With HISS, we obtain for interstitial F near the interface of amorphous HfO2 on amorphous InGaZn4O7 (4.6 Å into the amorphous HfO2 from interface 1, bonded to 2 Hf at charge +1, bonded to 3 Hf at charge -1) (remark: one site in one model; includes a wider rearrangement of the stack; involves a charge at which the stack's own anions bond to each other; its depth differs with its charge; the same calculation in HSE06 missed its lab check) a (+1/-1) charge transition level above the a-InGaZn4O7 VBM of 1.94 eV.